- Co3Cu2 (Immm), +1.6% uniaxial strain along [100], other dimensions held: DFT (LDA) average distance from each atom to its closest neighbor 2.416 Å, minimum first-shell distance around Cu 2.409 Å, maximum first-shell Cu–neighbour separation r_max 2.476 Å
- MoSeTe (P-6m2), +3% shear strain between [11-20] and [0001]: rVV10 average distance from each atom to its closest neighbor 2.668 Å, minimum first-shell distance around Mo 2.595 Å, maximum first-shell Mo–neighbour separation r_max 2.746 Å
- zirconium disulphide, two-dimensional structure, +1% biaxial strain in its plane: DFT-PBEsol average distance from each atom to its closest neighbor 2.557 Å, z_max − z_min of the atomic positions 2.865 Å, minimum first-shell distance around S 2.557 Å, maximum first-shell S–neighbour separation r_max 2.557 Å
- CdZn2O3 (Imm2), +1.5% biaxial strain in the (001) plane, other dimensions held: DFT-PBEsol average distance from each atom to its closest neighbor 2.020 Å, minimum first-shell distance around Zn 1.980 Å, maximum first-shell Zn–neighbour separation r_max 2.002 Å
- Sn2Ge2SeTe3, sheet, +1.6% biaxial strain in its plane: rev-vdW-DF2 average distance from each atom to its closest neighbor 2.789 Å, z_max − z_min of the atomic positions 8.720 Å, minimum first-shell distance around Se 2.732 Å, maximum first-shell Se–neighbour separation r_max 2.887 Å
- HgZn4S3Se2 (Cm), +2% biaxial strain in the (0001) plane, other dimensions held: DFT-PBEsol average distance from each atom to its closest neighbor 2.399 Å, minimum first-shell distance around Zn 2.332 Å, maximum first-shell Zn–neighbour separation r_max 2.462 Å
- NiN6H12O4 (C2/m), +3.6% uniaxial strain along [010], other dimensions held: r²SCAN+rVV10 average distance from each atom to its closest neighbor 1.129 Å, minimum first-shell distance around H 1.020 Å, maximum first-shell H–neighbour separation r_max 1.022 Å
- Cs2NbF6 (P-3m1): DFT-PBEsol (remark: doubtful) average distance from each atom to its closest neighbor 2.230 Å, mean bond length between the Nb site and its 6 nearest neighbours 1.982 Å
- β-PtI2 (P21/c), +4.5% shear strain between [100] and [010]: rev-vdW-DF2 average distance from each atom to its closest neighbor 2.625 Å, minimum first-shell distance around I 2.613 Å, maximum first-shell I–neighbour separation r_max 2.667 Å
- Cr6PSb5 (R32), on the lattice of Cr6PAs5: DFT-PBEsol average distance from each atom to its closest neighbor 2.331 Å, mean bond length between the Sb site and its 6 nearest neighbours 2.532 Å
- Sc2GaAlO6 (R3), on the lattice of In2GaAlO6: DFT-PBEsol average distance from each atom to its closest neighbor 1.994 Å, mean bond length between the Sc site and its 6 nearest neighbours 2.142 Å
- HfTiFe2H2 (Amm2), +1.6% biaxial strain in the (001) plane, other dimensions held: DFT-PBE average distance from each atom to its closest neighbor 1.888 Å, minimum first-shell distance around Hf 2.149 Å, maximum first-shell Hf–neighbour separation r_max 2.394 Å
- Ge2N2O (Cmc2_1), -1.6% biaxial strain in the (001) plane: DFT-PBEsol (remark: doubtful) average distance from each atom to its closest neighbor 1.787 Å, minimum first-shell distance around Ge 1.762 Å, maximum first-shell Ge–neighbour separation r_max 1.830 Å
- Pt4SSe4Te3 (Pm), +2.4% shear strain between [010] and [001]: r²SCAN+D3(BJ) average distance from each atom to its closest neighbor 2.539 Å, minimum first-shell distance around Pt 2.459 Å, maximum first-shell Pt–neighbour separation r_max 2.658 Å
- WMoSe3Te (P3m1), -4.5% uniaxial strain along [1-100], other dimensions held: rev-vdW-DF2 average distance from each atom to its closest neighbor 2.546 Å, minimum first-shell distance around W 2.519 Å, maximum first-shell W–neighbour separation r_max 2.718 Å
- CdSiS3, two-dimensional structure: rev-vdW-DF2 average distance from each atom to its closest neighbor 2.431 Å, z_max − z_min of the atomic positions 6.273 Å, lattice parameter a 3.490 Å, mean bond length between the Cd site and its 3 nearest neighbours 2.491 Å
- GaAl5Sb6 (Pm), +1.12% shear strain between [010] and [100]: DFT-PBEsol average distance from each atom to its closest neighbor 2.661 Å, minimum first-shell distance around Sb 2.651 Å, maximum first-shell Sb–neighbour separation r_max 2.676 Å
- HfWO4 (Cmmm), -3% uniaxial strain along [001], other dimensions held: DFT (r2SCAN) average distance from each atom to its closest neighbor 2.013 Å, minimum first-shell distance around W 1.985 Å, maximum first-shell W–neighbour separation r_max 2.044 Å
- In2Ga2P3As (R3m), +3% uniaxial strain along [0001], other dimensions held: DFT (r2SCAN) average distance from each atom to its closest neighbor 2.472 Å, minimum first-shell distance around In 2.531 Å, maximum first-shell In–neighbour separation r_max 2.675 Å
- A-type yttrium(III) oxide (P-3m1), +4.5% shear strain between [11-20] and [0001]: DFT-PBEsol average distance from each atom to its closest neighbor 2.243 Å, minimum first-shell distance around O 2.184 Å, maximum first-shell O–neighbour separation r_max 2.615 Å
- CdHgS2 (P4/mmm), on the lattice of MgHgS2: DFT-PBE average distance from each atom to its closest neighbor 2.713 Å, mean bond length between the Cd site and its 6 nearest neighbours 2.715 Å
- thortveitite-type manganous pyrophosphate (C2/m), +1% biaxial strain in the (100) plane, other dimensions held: DFT (LDA) average distance from each atom to its closest neighbor 1.643 Å, minimum first-shell distance around Mn 2.102 Å, maximum first-shell Mn–neighbour separation r_max 2.270 Å
- tungsten(IV) sulfide, two-dimensional structure: DFT (r2SCAN) average distance from each atom to its closest neighbor 2.410 Å, z_max − z_min of the atomic positions 3.119 Å, lattice parameter a 3.183 Å, mean bond length between the S site and its 3 nearest neighbours 2.410 Å
- spinel zinc gallium oxide (Fd-3m), +3% uniaxial strain along [111], other dimensions held: DFT-PBEsol average distance from each atom to its closest neighbor 1.996 Å, minimum first-shell distance around O 1.988 Å, maximum first-shell O–neighbour separation r_max 2.018 Å
- LiZrNbAg (Pmm2), +2% biaxial strain in the (100) plane, other dimensions held: DFT-PBE average distance from each atom to its closest neighbor 2.718 Å, minimum first-shell distance around Li 2.653 Å, maximum first-shell Li–neighbour separation r_max 3.303 Å
- Co3NiSi8 (Cmmm), +4.5% uniaxial strain along [100], other dimensions held: DFT-PBE average distance from each atom to its closest neighbor 2.342 Å, minimum first-shell distance around Co 2.335 Å, maximum first-shell Co–neighbour separation r_max 2.381 Å
- MoPtS4 (P-6m2), on the lattice of MoPtSe4: rVV10 average distance from each atom to its closest neighbor 2.491 Å, mean bond length between the S site and its 3 nearest neighbours 2.491 Å
- Fe4Co3Pt (P4/mmm), on the lattice of Fe4Co3Ni: DFT-PBEsol average distance from each atom to its closest neighbor 2.406 Å, mean bond length between the Pt site and its 8 nearest neighbours 2.576 Å
- ZnRuP2 (R3m), on the lattice of CdRuP2: DFT-PBEsol average distance from each atom to its closest neighbor 2.309 Å, mean bond length between the Zn site and its 4 nearest neighbours 2.439 Å
- molybdenum(IV) sulfide, two-dimensional structure, +3% uniaxial strain along a shortest lattice vector, other dimensions held: DFT-PBE average distance from each atom to its closest neighbor 2.410 Å, z_max − z_min of the atomic positions 3.096 Å, minimum first-shell distance around Mo 2.410 Å, maximum first-shell Mo–neighbour separation r_max 2.431 Å
- ferrous selenide, two-dimensional structure, +2% uniaxial strain along a shortest lattice vector, other dimensions held: DFT-PBE (remark: doubtful) average distance from each atom to its closest neighbor 2.308 Å, z_max − z_min of the atomic positions 2.752 Å, minimum first-shell distance around Se 2.308 Å, maximum first-shell Se–neighbour separation r_max 2.319 Å
- Ti3S2Se4, two-dimensional structure: DFT-PBEsol average distance from each atom to its closest neighbor 2.454 Å, z_max − z_min of the atomic positions 3.171 Å, lattice parameter a 3.424 Å, unit cell dimension b 17.81 Å, mean bond length between the Ti site and its 6 nearest neighbours 2.492 Å